Calculated properties

PBEsol predicts that an adsorbed Cu monomer on fully H-capped Si(111) (one H per topmost Si) (remark: the same calculation in r2SCAN+rVV10 missed its lab check on metal adatoms; the adatom is metastable, as it's lower once it enters or rearranges the surface) has an adsorption energy relative to the free atom (negative = bound) of -1.944 eV.

optB86b-vdW gives a parallel bilayer of PtSe2 sliding from AbC AbC to AbC BcA stacking (anion positions in capital letters, lowest atomic plane first) (remark: not checked against measurements) a lattice parameter fixed to that of the isolated monolayer of 3.710 Å.

RPBE on r2SCAN geometries predicts that Hf on Ta's site in amorphous Ta4N5 (mean over sites) (remark: not checked against measurements; a learned potential made the glass) has a substitutional energy with respect to bulk hafnium and bulk tantalum of -1.05 eV.

DD-PBE0 on HSE06 geometries gives interstitial O (O_i) in rutile SnO2 in P42/mnm (charge +1, spin 1/2, about C1 symmetry, nucleus: O with 1 O at 1.31 Å and 2 Sn at 2.09 to 2.34 Å, part of the defect and with the most spin, mean of 2 alike) an a_iso(¹⁷O) of -42.2 MHz, a ¹⁷O anisotropic HFCC A_aniso (A∥ = A_iso + 2A_aniso) of -84.1 MHz and an atomic spin population (Voronoi partitioning) of 0.466 electrons.

r2SCAN predicts that an In atom (bonded to 6 O; 3.39 Å from the defect) at interstitial H (charge -1; as H on metal; nearest metals In at 1.8 Å, In at 1.9 Å, Ga at 2.8 Å, In at 3.4 Å and Ga at 3.5 Å) in amorphous phase of In-Ga-Zn-O with 2:1:1 cation stoichiometry (remark: not checked against measurements; a learned potential made the glass; usually not the lowest form at this charge; without the cell's charged background, about 0.2 eV higher per unit of positive charge; with the core hole its sign may differ) has an initial-state chemical shift of the In 1s binding energy from its mean in the defect-free film of -0.35 eV and an initial-state contribution to the In 1s binding energy shift, referenced to the same atom with no defect present of -0.10 eV.

ωB97M-V/SMD//B3LYP-D4 gives aqueous-phase OH⁻ attack cleaving the Zr–N linkage of the ZrF3-NHZr(OH)3 cluster representing an oxidized zirconium nitride surface (hydrolysis reaction, 3 additional explicit waters, etchant concentration 1 mol/L) (remark: this method missed its lab check; the change with temperature is unreliable; the metal has fewer neighbors than in many solids, so may react far more easily than its film; the metal may hold too few waters; ωB97M-V's barriers on metals are below measured ones; forms with a further bridge, which can be much lower, were left out) a Gibbs energy of activation at 80 °C taken as the largest increase from the reactants or any preceding minimum of 43.3 kJ mol⁻¹ and a log10 of the pseudo-first-order Eyring rate constant per bond in s⁻¹ at 80 °C and 1 mol/L etchant of 6.5.

scalar-relativistic MP2 predicts that a pair of neutral Ne and I atoms in vacuum (zero of energy at infinitely separated atoms, lowest electronic state obtained) (remark: not checked against measurements) has a pair interaction energy at an interatomic distance of 1.8 Å of 4.368 eV, a pair interaction energy at an interatomic distance of 2 Å of 2.219 eV, a pair interaction energy at an interatomic distance of 2.2 Å of 1.107 eV, a pair interaction energy at an interatomic distance of 2.4 Å of 0.538 eV, a pair interaction energy at an interatomic distance of 2.6 Å of 0.251 eV and a pair interaction energy at an interatomic distance of 2.8 Å of 0.108 eV.

rev-vdW-DF2 predicts that (CH3)3CNH2 on N/Ti-terminated TiN(100) has an adsorption zero-point energy difference, adsorbed minus free state of 0.05 eV, a total net Bader charge summed over the adsorbate atoms of -0.01 e, a ΔΦ upon adsorption (1 adsorbate per 1.07 nm²) of -0.68 eV and a maximum harmonic vibrational wavenumber of the adsorbate of 3376 1/cm.

r2SCAN gives polar orthorhombic (Pca21) ZrO2 with La on 12.5% of the cation sites and Ta on 12.5% of the cation sites (mechanically free, single Zr24La4Ta4O64 SQS, monodomain, long axis as 1, polarization as 3, sign of P taken from the fluorite reference) (remark: not checked against measurements; the polar phase is strongly distorted; uncertain, as one strain is very soft) a d31 of -16.3 pm/V, a d32 of 0.0 pm/V, a d15 of -69.2 pm/V and a d24 of -0.8 pm/V.

harmonic transition-state theory on RPBE//rev-vdW-DF2 gives MoO2Cl2* → MoOCl2* + O* on Mo(110) precovered with 6.2 O/nm² (cell cross-section 1.12 nm^2) (remark: the layer rearranges into a higher form than its reference, and a lower one may exist; an adsorbed state may be short-lived; it may split as it lands) a log10 of the forward rate constant in s⁻¹ at 200 °C of 7.3, a log10 of the forward rate constant in s⁻¹ at 300 °C of 8.4 and a log10 of the forward rate constant in s⁻¹ at 400 °C of 9.1.

ωB97M-V//ωB97X-D3(BJ) gives the fragmentation of gaseous ReO2(NH2) into ReO2 and NH2⁻ upon electron capture (remark: not checked against measurements) a thermochemical reaction threshold ΔE(0 K) of 4.05 eV.

HSE06-D3(BJ)//r2SCAN+rVV10 predicts that the reaction Si3H8(g) + H* → SiH3* + Si2H6(g) (exchange with a surface group; the molecule's Si atom gives one of its own H atoms to the leaving group, and takes the surface's) at a surface Si atom on H-terminated Si0.5Ge0.5(001)-(2×1), pseudomorphically strained to Si (−2.0%) (periodic surface cell, 2.36 nm²) (remark: not checked against measurements; a higher saddle may lie on the way; one random arrangement of the alloy) has an E_a from the adsorbed state of 2.06 eV, a ΔE‡ measured from the infinitely separated reactants of 1.37 eV, a reverse barrier from the adsorbed products of 2.01 eV and a ΔE‡_overall, largest rise from any state to a subsequent one, desorption step included of 2.06 eV.

rev-vdW-DF2 predicts that the band of the O-H stretch of OH bonded to two Al (the lower in wavenumber of 2 such; 4 modes per cell) at the reacting site before the step O-H* + MoOCl4 → O-MoOCl3* + HCl on hydroxylated α-Al2O3(0001) surface with 15.3 bridging OH groups per nm² (supercell cross-section 1.4 nm²) has an average interatomic distance in the bonds that stretch of 0.972 Å.

r2SCAN+rVV10 gives tetragonal (P42/nmc) HfO2 with Si on 6.25% of the cation sites and uncompensated vacancies on 1.56% of the O sites (stress-free, one quasi-random Hf30Si2O63 cell) (remark: the tetragonal cell is distorted, and is tetragonal only on average) a volume/cation of 32.75 Å^3.

r2SCAN predicts that near-interfacial V_O in an amorphous Al2O3/SiO2 bilayer, both layers amorphous (5.2 Å into the amorphous Al2O3 from interface 1, site bonded to 4 Al, E_F at the VBM of amorphous Al2O3, vs. O2 molecules) (remark: one site in one model; not checked against measurements) has a formation energy (q = 0) of 7.08 eV and a formation energy (q = -1) of 11.49 eV.

r2SCAN predicts that substitutional Os on the Zr site (Os_Zr) in monoclinic ZrO2 in P21/c (ground-state configuration in each charge state) (remark: not checked against measurements) has a ΔV_rel (q = -1, E_F = E_V) of 1.2 Å^3 and a relaxation volume for q = -1, E_F at the CBM of 1.1 Å^3.

PBE0-D3(BJ)//ωB97X-D3(BJ) predicts that the dissociation of an isolated IrO(OH) molecule into Ir(OH) and O⁻ upon capture of a free electron (remark: not checked against measurements; includes a large, rough spin-orbit shift) has a thermochemical reaction threshold ΔE(0 K) of 4.30 eV.

harmonic transition-state theory on RPBE//rev-vdW-DF2 predicts that the reaction SiFI3* → SiFI2* + I* on Ru/Si-terminated CsCl-type RuSi(110) (remark: the saddle is mainly another motion than the bond's breaking) has a log10(k_rev/s⁻¹) at 300 °C, per site at unit coverages of -4.7 and a log10 of the reaction probability per gas-surface collision at 300 °C of -9.0.

DD-PBE0 on HSE06 geometries predicts that interstitial H paired with interstitial N (H_i–N_i) in AlN (charge -1, spin 1/2, about Cs symmetry, nucleus: Al with 5 N at 1.93 to 2.00 Å, 1.93 Å from the atom with the most spin) (remark: this charge is never the stable one) has an e²qQ/h of ²⁷Al of -3.49 MHz and an atomic spin population (Voronoi partitioning) of 0.015 electrons.

HSE06 on r2SCAN geometries predicts that an O atom (bonded to 3 In and 1 Zn at 2.08 to 2.27 Å) in amorphous phase of In-Ga-Zn-O with 1:1:4 cation stoichiometry (quenched structure 3, no defects) (remark: such values missed their lab check; a learned potential made the glass; the sign means little, as η is near 1) has a ¹⁷O NMR quadrupolar coupling parameter C_Q of 2.26 MHz.

HSE06 ΔSCF on r2SCAN+rVV10 geometries gives a C atom (in C2H6Al; bonded to 3 H and Al; one of 2 alike) of reacted AlMe3 (split into C2H6AlF (with F from the slab, with no bond to the surface) and CH3 (on Si)) on β-Si3N4(0001) with 6.0 F and 6.0 NH per nm² (coverage 0.67 per nm²) (remark: its lab check passed, but had no case like this; other products may be lower) a C 1s core-level binding energy (CLBE, from the surface's pre-adsorption vacuum level, aligned to one measured peak) of 289.36 eV.

rev-vdW-DF2 predicts that the CH2CHCHCHCHCH/Cu(111) adsorption system (remark: this method missed its lab check) has a ΔE_f [CH4(g)/H2(g) reference] of 6.89 eV.

HSE06 on r2SCAN geometries gives an O atom (bonded to 2 Ga and 1 Zn; 3.82 Å from the defect) at an O vacancy holding two H (charge +2; as one H on metal and a hydroxyl; the missing O was bonded to 2 Ga and 1 Zn; nearest metals Ga at 1.8 Å, Ga at 1.9 Å, Zn at 2.3 Å, Zn at 2.7 Å and Zn at 3.6 Å) in a-Ga-Zn-O (cation ratio Ga:Zn = 1:2) (remark: such values missed their lab check; a learned potential made the glass) a ¹⁷O NMR quadrupolar coupling parameter C_Q of 5.92 MHz.

HSE06 on r2SCAN geometries gives one Bi interstitial in organosilicate glass (SiCOH) with one CH3 per Si (defect charge -1, E_F at mid-gap, mean over cells (lowest-energy site in each)) (remark: not checked against measurements; the glass is a bond-switching model) a formation energy with μ_Bi set to the energy of an isolated Bi atom of 2.04 eV.